DFT results

compound  symmetry  system  method  remark  result
zincblende SiGe  -  Ge vacancy next to the Si vacancy, an ordered alloy, charge -3, spin 1/2, about C1 symmetry  PBEsol on HSE06 geometries  sensitive to the k-mesh  net spin on all the Ge atoms 0.55 electrons; net spin on all the Si atoms 0.45 electrons
Si(111) terminated with one H per outermost Si atom  -  etch step (*Si)SiBr3 + HF(g) + H2O(g) → *SiH + H2O(g) + SiBr3F(g) (HF breaking the last Si-Si back bond, with H2O as the proton's relay), 1.15 nm² cell  HSE06-D3(BJ)//r2SCAN+rVV10  r2SCAN+rVV10 missed its lab check on barriers; a higher saddle may lie on the way; the saddle covers only a later part of the step  activation barrier (from the adsorbed state) 2.11 eV; transition-state energy (relative to the separated reactants) 1.39 eV
m-HfO2  -  As substitutional on Hf, net spin 0 μB at charge +1 and 1 μB at charge 0  HISS + one-dimensional multiphonon theory with HSE06 coupling  one charge is never the lowest (negative U); from an extrapolated curve; other routes probably dominate; depends on where the coupling is taken; such values missed their lab check badly, and real capture can be far faster  direct multiphonon capture cross-section at 300 K (electron capture at charge +1) 8.1e-16 cm²
NbF4(C2H4)⁺ formation from gas-phase NbF5(C2H4) (e⁻ + NbF5(C2H4) → NbF4(C2H4)⁺ + F + 2e⁻)  -  -  B2GP-PLYP-D3(BJ)//ωB97X-D3(BJ)  not checked against measurements  thermochemical threshold energy at 0 K 12.81 eV
bare TiN(100) surface  -  Si atom (bonded to O and 3 C) of intact adsorbed SiMe3(OEt), coverage 0.86 per nm²  r2SCAN ΔSCF on r2SCAN+rVV10 geometries  not checked against measurements; the hole is probably overscreened in this small cell  core-level Si 2p3/2 binding-energy shift (relative to Si bonded to O and 3 C in gaseous SiMe3(OEt), after adding the adsorbate-free surface's work function) -0.61 eV; final-state (screening) part of the Si 2p3/2 shift (relative to Si bonded to O and 3 C in gaseous SiMe3(OEt), after adding the adsorbate-free surface's work function) -1.64 eV
amorphous gallium zinc oxide with an atomic Ga:Zn ratio of 1:1  -  O atom (bonded to 1 Ga and 2 Zn; 3.83 Å from the defect) at interstitial H (charge +1; as a hydroxyl; nearest metals Ga at 2.4 Å, Ga at 2.6 Å, Zn at 2.6 Å, Zn at 2.6 Å and Zn at 2.6 Å)  HSE06 on r2SCAN geometries  such values missed their lab check; a learned potential made the glass; includes a lasting rearrangement of the glass; the sign means little, as η is near 1  quadrupole coupling C_Q of ¹⁷O 4.91 MHz
InGaZnO4  No. 10  N substitutional on O, Ga and Zn ordered in rows, charge 0, spin 1/2, on the O site with 2 Ga and 2 Zn at a mean 2.03 Å, about Cs symmetry, nucleus: Zn with 1 N at 1.98 Å and 3 O at 1.98 to 2.00 Å, 1.98 Å from the atom with the most spin  r2SCAN on HSE06 geometries  the isotropic part lacks core polarization  isotropic ⁶⁷Zn hyperfine coupling a -25.4 MHz; axial ⁶⁷Zn hyperfine coupling b (A∥ = a + 2b) -1.77 MHz
first transition state in the aqueous cleavage of the Ge-O bond of Ge(OH)3-OSiH3 (a cluster model of SiGe's oxide) by acid hydrolysis with H3O⁺  -  3 further explicit waters, etchant at 1 mol/L, associative path; at this point: Ge-O forms  B3LYP-D4/C-PCM  -  Ge-O distance (bond to the leaving group) 1.792 Å; magnitude of the imaginary frequency 57 cm-1; Ge-O distance (forming bond) 2.565 Å; angle between the forming bond and the bond to the leaving group 179 degrees
gas-phase dissociative ionization e⁻ + Pt(MeCp)Me3 → Pt(MeCp)Me2⁺ + CH3 + 2 e⁻  -  -  r2SCAN-D4//ωB97X-D3(BJ)  not checked against measurements  thermochemical threshold energy at 0 K 8.66 eV
ligand-exchange equilibrium [MoO3(OH)]⁻ + C6H6O ⇌ [MoO3(C6H5O)]⁻ + H2O in water  -  ligand, in any protonation state: phenolate  LC-ωPBE-D3(BJ)/SMD//B3LYP-D4 with no outer waters  not checked against measurements, and ωB97M-V/SMD's mean absolute error on binding constants is 8.1 log units  log10 of the equilibrium constant at 25 °C -2.0
Cu2O(100) with bridging OH at an areal density of 5.6/nm², standing in for copper's native oxide  -  tetrakis(dimethylamido)hafnium adsorbed on a full inhibitor layer of aniline (bound by aniline + OH* → C6H6N* + H2O; 4.2 per nm²), less one molecule per cell,, 1.43 nm² cell, gas at 10 Pa  transition-state theory on optB88-vdW//r2SCAN+rVV10  not checked against measurements; with estimated vibrations  log10 of the equilibrium fractional coverage by the intact molecule, ignoring reactions (250 °C) -4.8
dissociation of aqueous [Ru(OH)3(H2O)3] into H⁺ and [Ru(OH)4(H2O)2]⁻  -  -  LC-ωPBE-D3(BJ)/SMD//B3LYP-D4 with no outer waters and a literature proton hydration energy  the same calculation in ωB97M-V/SMD missed its lab check; the method's mean absolute error on like measurements is 4.1 log units  pKa at 25 °C 13.3